r2SCAN+rVV10 gives the reaction C2H5* → H* + C2H4(g) (β-hydride elimination; the group's β H atom goes to a surface As atom that is three or more bonds from its site) at two bonded surface atoms (In-C2H5 and bare As) on otherwise adsorbate-free InAs(110) surface (surface supercell of 1.57 nm²) (remark: the initial surface has a lower form) a change in zero-point energy on reaction to the separated products of -0.15 eV.

HSE06 hybrid DFT gives C on O's site in α-Ga2O3 (space group R-3c) a nearest-neighbour C–O distance, charge state +6 of 1.27 Å and an off-center distance of the C dopant, charge state +6 of 1.33 Å.

B3LYP-D4/C-PCM predicts that the third transition state in the aqueous cleavage of the Si-Si bond of Si(OH)3-SiH(SiH3)2 (a cluster model of silicon) by HF (3 further explicit waters, etchant at 1 mol/L, associative path; at this point: H transfer) has a Si–Si_LG distance (LG: leaving group) of 4.279 Å and an absolute value of the imaginary frequency of 830 cm^-1.

PBE0-D3(BJ)//ωB97X-D3(BJ) predicts that the gas-phase dissociative electron attachment e⁻ + WOCl4(NCMe) → WCl4(NCMe)⁻ (rearranged) + O (NCMe: acetonitrile) (remark: not checked against measurements) has a 0 K thermochemical threshold energy of 3.35 eV.

r2SCAN meta-GGA predicts that an O vacancy near the interface between monoclinic ZrO<sub>2</sub>(001) and amorphous SiO<sub>2</sub>, ZrO<sub>2</sub> on top (interface 2, 0.5 Å deep in monoclinic ZrO<sub>2</sub>, coordination 1 Si + 2 Zr) (remark: one site in one model; a nearby site is lower; a lower state of another sort isn't counted; the same calculation in HSE06 missed its lab check) has an effective correlation energy U for defect charge q = +1 of -1.10 eV.

LAK on r2SCAN geometries gives an O atom (bonded to 2 Ga and 2 Zn; 3.38 Å from the defect) at an O vacancy (charge 0; the missing O was bonded to 1 Ga and 2 Zn; nearest metals Ga at 1.5 Å, Zn at 1.8 Å, Zn at 2.1 Å, Ga at 2.8 Å and Ga at 3.3 Å) in a-GaZnO (Ga:Zn = 1:1) (remark: such values missed their lab check; a learned potential made the glass) an electric quadrupole coupling constant C_Q of the O-17 nucleus of -3.99 MHz.

r2SCAN meta-GGA predicts that an O atom (bonded to 1 In and 2 Ga; 2.65 Å from the defect) at interstitial H (charge +1; as a hydroxyl; nearest metals Ga at 2.3 Å, Ga at 2.5 Å, Ga at 2.6 Å, Ga at 3.0 Å and Ga at 3.2 Å) in a-InGaO (In:Ga = 1:5) (remark: such values missed their lab check; a learned potential made the glass; the sign means little, as η is near 1) has an electric quadrupole coupling constant C_Q of the O-17 nucleus of -4.90 MHz and a η (EFG) of 0.98.

RPBE//r2SCAN+rVV10 gives the reaction O-SiH(NMe2)2* + NH3 → O-Si(NH2)(NMe2)2* + H2 (co-reactant's ligand exchange; following O-H* + SiH(NMe2)3 → O-SiH(NMe2)2* + HNMe2; the grafted Si is bonded to one O of the surface) on OH-terminated α-cristobalite SiO<sub>2</sub>(101) with 4.9 OH nm⁻² as single silanols (simulation cell of area 1.63 nm²) (remark: r2SCAN+rVV10 missed its lab check on barriers; a higher saddle may lie on the way) an activation energy E<sub>a</sub> measured from the adsorbed state of 1.81 eV, a ΔE<sub>TS</sub> (vs. separated reactants) of 1.48 eV and a backward activation energy from the adsorbed product complex of 1.06 eV.